First-principles data

LAK on r2SCAN geometries predicts that Si3Ge in the P-4m2 structure with 12.5% Tl occupancy of the Ge sublattice (1.5×10²¹ cm⁻³) (neutral dopants arranged periodically in an ordered alloy, fixed undoped r2SCAN cell, without spin-orbit interaction) (remark: not checked against measurements) has a height of the conduction valley at 0.33 of the Γ-to-Z distance above the conduction band minimum in the pristine host of 0.156 eV and a doping-induced change in the separation from the CB minimum of the conduction valley at 0.33 along Γ→Z of 0.042 eV.

TASK on r2SCAN geometries predicts that P-4m2 Si3Ge with 7.5×10²⁰ Pb atoms/cm³ occupying 2.08% of the Si positions (ordered alloy, periodic neutral dopants, site beside 2 Si and 2 Ge, undoped r2SCAN lattice, site symmetry mm2, no SOC) (remark: not checked against measurements; another form is close in energy, and other methods may prefer it) has a height of the conduction valley at 0.33 of the Γ-to-Z distance above the conduction band minimum in the pristine host of 0.254 eV and a doping-induced change in the separation from the CB minimum of the conduction valley at 0.33 along Γ→Z of -0.018 eV.